monoclinic ZrO2 (P21/c), Ir on Zr's site, charge +1, spin 1, about C1 symmetry, nucleus: Zr with 7 O at 2.04 to 2.27 Å, 3.21 Å from the atom with the most spin
functional: HSE06 hybrid DFT
remark: hardly checked against measurements for such a metal; the ground state is unsure; the isotropic part is numerically unsure by about 3 MHz; the isotropic part lacks core polarization
zirconium-91 principal hyperfine coupling (smallest in magnitude): -8.81 MHz
A(⁹¹Zr) principal value (middle in magnitude): -9.34 MHz
A(⁹¹Zr) principal value (largest in magnitude): -13.4 MHz